Q: What does r2SCAN give for CuAgGa2Se2Te2 [P1] (on the lattice of CuAgAl2Se2Te2)?
A: The calculated electronic band gap is 0.62 eV.